Calculated properties

Mg2VI6 in C2/m, monoclinic was studied in r²SCAN+D3(BJ), where its cell volume per atom equals 33.7 Å³/atom.
The B_Si defect (site 6 of 11) in SnSi11 in Pm, monoclinic (substitution level 1/22) was studied in DFT (PBEsol), where its substitution energy E_sub equals 0.78 eV.
Within optB88-vdW, Ga substituting for Hg (next to 4 Te) in CdHg2STe2 in Imm2 (1 in 10) is found to have a calculated electronic gap between occupied and empty levels of 0.000 eV.
Within DFT-LDA, Ga substituting for Al (5-fold site) in BaAuAl6 in P4/mmm (1 in 24) (remark: doubtful: it includes the strain energy of another functional's geometry) is found to have a substitution energy E_sub of -0.51 eV.